Formula	Space group	Case	Method	Vacuum work function [eV]
Nb2Re	I4/mmm	(112) surface	DFT-r2SCAN	3.56